First-principles data

PtSiS (space group Pca21) | HSE | calculated minimum direct band gap 2.34 eV
Cs2KZn3As3 (space group P63/mmc) | HSE | calculated minimum direct band gap 1.17 eV
LuGaAl (space group P-6m2) | r²SCAN | magnetic moment per atom 0.00 Bohr magnetons per atom
CsFeVO4 (space group C2) | r2SCAN+U | calculated density 3.59 g/cm^3 | E_compound − E_competing phases 12 meV per atom